formula & space group & case & theory & position of the strongest Raman peak between 50 and 200 cm⁻¹ [1/cm] & Raman efficiency of the most intense line between 50 and 200 cm⁻¹ [10⁻⁹ per cm and steradian] & Raman efficiency summed over all non-longitudinal modes between 50 and 200 cm⁻¹ [10⁻⁹ per cm and steradian] & integrated intensity of the strongest Raman peak between 50 and 200 cm⁻¹ relative to the total above 50 cm⁻¹ (LO modes excluded) [%] & highest Γ-point phonon frequency without LO–TO splitting [1/cm] \\
\hline
CsSrI3 & Cmcm & window: 50 200 & r2SCAN+rVV10 & 87 & 40.0 & 62.8 & 64 & 137 \\